crystal & method & remark & ΔH_298K for the reaction [eV] \\
\hline
reaction W((CH3)3CN)2(N(CH3)2)2(g) + CH3OH(g) → W(s) + HN(CH3)2(g) + CH3NCH2(g) + 2 CH3CN(g) + CO(g) + 4 CH4(g) & ωB97M-V with measured sublimation enthalpies & this method missed its lab check & 1.50 \\